Q: What does PET-OMAD-S (machine-learned potential) give for Ga2Y in Cmcm?
A: The lowest optical phonon at the zone centre (negative if imaginary) is -49.91 cm⁻¹.

Q: What does r2SCAN+rVV10 give for InScSb2S6 in R3m (-3% biaxial strain parallel to (0001))?
A: The lowest optical phonon at the zone centre (negative if imaginary) is 19.13 cm⁻¹.

Q: What does r2SCAN meta-GGA give for ordered InP0.8Sb0.2 in R3m?
A: The lowest optical phonon at the zone centre (negative if imaginary) is 30.46 cm⁻¹.

Task: estimate the DFT (PBEsol) result for IrMoZrHf in P4mm.
Answer: lowest optical phonon at the zone centre (negative if imaginary) 102.0 cm⁻¹